At the DFT-r2SCAN level, LaAuSi in P63/mmc shows a computed energy band gap of 0.0 eV.
At the DFT-r2SCAN level, Na3Cd2HfO6 in C2/m, monoclinic shows a computed energy band gap of 0.0 eV.
At the DFT-HSE06 level, Ti9SnO20 in C2/m, monoclinic shows a computed energy band gap of 3.4 eV.
At the DFT-HSE06 level, NaLiHfBr6 in P-31c, trigonal shows a computed energy band gap of 4.4 eV.